Calculated properties

Si dangling bond (two O neighbors and one Si neighbor) near the interface between SiO2 and Si0.75Ge0.25(110) pseudomorphically strained to Si, 1.4 Å into the amorphous SiO2 from interface 1, total charge 0, reaction: Si-Cl + H2O → Si-OH + HCl
functional: HISS
remark: one path at one site in one model; not checked against measurements
initial-state energy relative to the isolated neutral passivated site and gas-phase H2O: -0.15 eV
relative energy of the final state (zero = neutral passivated site alone + H2O gas): -0.16 eV

amorphous In-Ga-Zn oxide (In:Ga:Zn = 2:3:1), In atom (bonded to 4 O; 3.90 Å from the defect) at interstitial H (charge +1; as a hydroxyl; nearest metals Ga at 2.4 Å, Ga at 2.5 Å, Ga at 2.9 Å, Ga at 2.9 Å and In at 3.4 Å)
functional: HSE06 on r2SCAN geometries
remark: such values missed their lab check, which had only other elements; a learned potential made the glass
¹¹⁵In nuclear quadrupole coupling constant (C_Q): -379 MHz

CuAu-type InGaAs2, Si-for-Ga substitution (Si_Ga), In and Ga alternating plane by plane along (001) (real alloy close to random), in the +1 charge state, D2d
functional: HSE06 at r2SCAN's lattice
average distance between the defect Si and its 4 neighbouring As atoms in a supercell of 64 lattice sites sampled at a single k-point: 2.409 Å

H_i defect in amorphous In-Sn-Zn oxide, cation ratio In:Sn:Zn = 3:1:2, mean over samples
functional: DFT-HSE06
remark: a learned potential made the glass; not checked against measurements; the RPA puts such levels lower in energy
conduction band minimum minus the (+1/-1) transition level from the lowest formation energy over sites in each charge state (only the hydride included for -1): -1.22 eV